RuO2 adsorbed on Ru(0001) precovered with 3.9 O per nm², 1.02 nm² cell by r²SCAN+rVV10//rev-vdW-DF2 (remark: the same calculation in rev-vdW-DF2 missed its lab check on clean surfaces; the layer rearranges into a higher form than its reference, and a lower one may exist) → adsorption energy, with more negative values meaning stronger binding -4.65 eV, E$_{ads}$ − E$_{ads}$(clean surface), positive if weaker 0.86 eV
H$_{2}$O adsorption complex on clean Al(111), molecularly adsorbed at 0.91 per nm² by RPBE (remark: the same calculation in r2SCAN+rVV10 missed its lab check) → E$_{ad}$ (negative values indicate attraction to the surface) -0.10 eV
HF adspecies on the Si termination of C54 TiSi$_{2}$(111) by RPBE//rev-vdW-DF2 (remark: the same calculation in rev-vdW-DF2 missed its lab check) → adsorption energy, with more negative values meaning stronger binding -0.05 eV
NH3 adsorbed on Mo(321) precovered with 7.2 F per nm², 1.11 nm² cell by optB88-vdW//rev-vdW-DF2 (remark: the same calculation in rev-vdW-DF2 missed its lab check on clean surfaces) → adsorption energy, with more negative values meaning stronger binding -1.38 eV, E$_{ads}$ − E$_{ads}$(clean surface), positive if weaker -0.19 eV
CH$_{3}$C(CH$_{2}$)CH$_{3}$ on the Al/Rh-terminated (110) surface of RhAl by optB88-vdW//rev-vdW-DF2 (remark: the same calculation in rev-vdW-DF2 missed its lab check) → adsorption energy, with more negative values meaning stronger binding -0.89 eV, formation energy w.r.t. CH$_{4}$(g) + H$_{2}$(g) 2.38 eV
CF3COOH adsorbed on bare Co(0001), coverage 1.19 per nm², intact by rev-vdW-DF2 (remark: the same calculation in r2SCAN+rVV10 missed its lab check) → E$_{ad}$ (negative values indicate attraction to the surface) -0.71 eV
ClF3 adsorbed on β-Si3N4(0001) with 6.0 F and 6.0 NH per nm², coverage 0.67 per nm², intact by ωB97M-V//r²SCAN+rVV10 (remark: not checked against measurements) → E$_{ad}$ (negative values indicate attraction to the surface) -0.38 eV
AlCl adsorbed on hydroxylated α-Al2O3(0001), with 15.3 bridging OH per nm², coverage 0.73 per nm², intact by HSE06-D3//r²SCAN+rVV10 (remark: not checked against measurements; partly dissociated, with a bond stretched by over 18%) → E$_{ad}$ (negative values indicate attraction to the surface) -1.32 eV
GeCl4 adsorbed on α-cristobalite SiO2(101) with 2.4 OSiMe3 and 2.4 OH per nm², coverage 0.61 per nm², intact by rev-vdW-DF2//r²SCAN+rVV10 (remark: not checked against measurements; distant slab atoms move, so it may depend on the cell's size; one of several forms of this termination) → E$_{ad}$ (negative values indicate attraction to the surface) -0.36 eV
AlMe2(OiPr) adsorbed on hydroxylated monoclinic HfO2(-111), with 2.3 terminal OH and 2.3 bridging OH per nm², molecularly adsorbed at 0.76 per nm² by RPBE-D3//r²SCAN+rVV10 (remark: not checked against measurements; counts from the monomer, though the vapour can be largely dimers) → E$_{ad}$ (negative values indicate attraction to the surface) -2.45 eV
Ti(NMe2)4 adsorbed on bare Ge(100), with buckled dimers (p(2×2)), coverage 0.78 per nm², intact by rev-vdW-DF2//r²SCAN+rVV10 (remark: the same calculation in r2SCAN+rVV10 missed its lab check) → E$_{ad}$ (negative values indicate attraction to the surface) -1.63 eV
HN(CH3)2 adsorbed on Ni-terminated δ-Ni2Si(100) (axes b < a < c) by optB88-vdW//rev-vdW-DF2 (remark: the same calculation in rev-vdW-DF2 missed its lab check) → adsorption energy, with more negative values meaning stronger binding -1.56 eV, ΔE$_{f}$ (vs. CH$_{4}$(g), NH$_{3}$(g), H$_{2}$(g)) 0.32 eV
ZrCl$_{4}$ adsorption on Si$_{0.5}$Ge$_{0.5}$(100), each dimer OH-terminated at Si and H-terminated at Ge, in an alternating (zigzag) arrangement along the row, molecularly adsorbed at 0.82 per nm² by RPBE-D3//r²SCAN+rVV10 (remark: not checked against measurements; one random arrangement of the alloy) → E$_{ad}$ (negative values indicate attraction to the surface) -1.01 eV
SiH4 adsorbed on bare AlN(10-10), coverage 1.08 per nm², intact by RPA+rSE@PBEsol//r²SCAN+rVV10 (remark: not checked against measurements; at best metastable, as a reacted form is lower in r2SCAN+rVV10) → E$_{ad}$ (negative values indicate attraction to the surface) -0.52 eV
tricarbonyl(2,3-dimethylbutadiene)ruthenium adsorbed on hydroxylated anatase TiO2(001), with 4.7 terminal OH per nm², molecularly adsorbed at 0.78 per nm² by ωB97M-V//r²SCAN+rVV10 (remark: not checked against measurements; the real surface's reconstruction is left out) → E$_{ad}$ (negative values indicate attraction to the surface) -0.79 eV
HfF4 adsorbed on bare Cu(111), coverage 1.14 per nm², intact by rev-vdW-DF2 (remark: the same calculation in r2SCAN+rVV10 missed its lab check) → E$_{ad}$ (negative values indicate attraction to the surface) -0.27 eV
(2,4-dimethylpentadienyl)(ethylcyclopentadienyl)ruthenium adsorbed on W(110), with half a layer of O in threefold hollows (2×1), molecularly adsorbed at 0.88 per nm² by rev-vdW-DF2 (remark: not checked against measurements) → E$_{ad}$ (negative values indicate attraction to the surface) -1.00 eV
BCl3 adsorbed on a free monolayer of MoS2, coverage 0.72 per nm², intact by ωB97M-V//r²SCAN+rVV10 (remark: not checked against measurements) → E$_{ad}$ (negative values indicate attraction to the surface) -0.44 eV
Rh(EtCp)(chd) adsorbed on Rh(211), chd: 1,3-cyclohexadiene by r²SCAN+rVV10//rev-vdW-DF2 (remark: the same calculation in rev-vdW-DF2 missed its lab check; the slab's lower magnetic state isn't used) → adsorption energy, with more negative values meaning stronger binding -4.24 eV, formation energy (reference species: Rh(s), CH$_{4}$(g), H$_{2}$(g)) 11.16 eV
AlMe2Cl adsorbed on bare hexagonal La2O3(0001), coverage 0.83 per nm², intact by ωB97M-V//r²SCAN+rVV10 (remark: not checked against measurements; counts from the monomer, though the vapour can be largely dimers) → E$_{ad}$ (negative values indicate attraction to the surface) -2.90 eV
cyclo[CH(SiH3)CHCHCHCH] adsorbed on Si-terminated hexagonal MoSi2(10-11) by optB88-vdW//rev-vdW-DF2 (remark: the same calculation in rev-vdW-DF2 missed its lab check) → adsorption energy, with more negative values meaning stronger binding -1.21 eV, ΔE$_{f}$ (vs. SiH$_{4}$(g), CH$_{4}$(g), H$_{2}$(g)) 4.75 eV
SiCl4 adsorbed on θ-TaN(0001), with a full layer of NH in the places of the next N, coverage 1.12 per nm², intact by r²SCAN+rVV10 (remark: not checked against measurements; an idealized termination) → E$_{ad}$ (negative values indicate attraction to the surface) -0.42 eV
Hf(NEtMe)4 adsorbed on bare Pt(111), molecularly adsorbed at 0.60 per nm² by r²SCAN+rVV10 (remark: this method missed its lab check) → E$_{ad}$ (negative values indicate attraction to the surface) -4.35 eV
TiCl$_{4}$ on the clean bixbyite In$_{2}$O$_{3}$(111) surface, molecularly adsorbed at 0.56 per nm² by r²SCAN+rVV10 (remark: not checked against measurements; partly dissociated, with a bond stretched by over 18%; at best metastable, as a reacted form is lower in r2SCAN+rVV10; a bond of the surface opens) → E$_{ad}$ (negative values indicate attraction to the surface) -2.50 eV
TiF$_{3}$ on the N/Ti-terminated (100) surface of TiN by rev-vdW-DF2 (remark: this method missed its lab check) → adsorption energy, with more negative values meaning stronger binding -2.68 eV, formation energy (reference species: Ti(s), HF(g), H$_{2}$(g)) -5.88 eV
HF adsorbed on silicon (100)-(2×1) terminated with one F per dimer atom, molecularly adsorbed at 0.85 per nm² by RPBE-D3//r²SCAN+rVV10 (remark: not checked against measurements) → E$_{ad}$ (negative values indicate attraction to the surface) -0.25 eV
atomic H adsorbed on bare Nb(110), coverage 0.81 per nm² by rev-vdW-DF2 (remark: the same calculation in r2SCAN+rVV10 missed its lab check) → E$_{ad}$ (negative values indicate attraction to the surface) -3.32 eV, E$_{ads}$ (vs. ½ H$_{2}$) -0.89 eV
SiF$_{4}$ on Si-terminated tetragonal WSi$_{2}$(112) by optB88-vdW//rev-vdW-DF2 (remark: the same calculation in rev-vdW-DF2 missed its lab check) → adsorption energy, with more negative values meaning stronger binding -0.29 eV, ΔE$_{f}$ (vs. HF(g), SiH$_{4}$(g), H$_{2}$(g)) -5.64 eV
TiCl$_{4}$ on a GaN(10$\bar{1}$0) slab terminated by one NH$_{2}$ per top Ga atom and one H per top N atom, molecularly adsorbed at 1.01 per nm² by ωB97M-V//r²SCAN+rVV10 (remark: not checked against measurements) → E$_{ad}$ (negative values indicate attraction to the surface) -1.98 eV
adsorbed HF on fluorinated bixbyite-phase Y$_{2}$O$_{3}$(111) with an F density of 9.3 nm⁻², molecularly adsorbed at 0.52 per nm² by RPBE-D3//r²SCAN+rVV10 (remark: not checked against measurements; one of several forms of this termination; at best metastable, as a reacted form is lower in r2SCAN+rVV10) → E$_{ad}$ (negative values indicate attraction to the surface) -0.65 eV
SiH$_{4}$ adsorbed on the hydroxylated (010) surface of β-Ga$_{2}$O$_{3}$ bearing 5.8 terminal OH/nm² and 5.8 bridging OH/nm², molecularly adsorbed at 0.73 per nm² by r²SCAN+rVV10 (remark: not checked against measurements) → E$_{ad}$ (negative values indicate attraction to the surface) -0.35 eV
Hacac adsorbed on Si-terminated PtSi(011) (axes b < a < c), Hacac: acetylacetone (enol) by r²SCAN+rVV10//rev-vdW-DF2 (remark: the same calculation in rev-vdW-DF2 missed its lab check) → adsorption energy, with more negative values meaning stronger binding -2.40 eV, ΔE$_{f}$ (vs. CH$_{4}$(g), H$_{2}$O(g), H$_{2}$(g)) 3.62 eV